DFT (r2SCAN) gives LaPtCu2Ga2 intermetallic (Cmmm) a real relative permittivity (n² − k²) at 633 nm of -5.6 and an imaginary part of the dielectric constant at a wavelength of 633 nm of 15.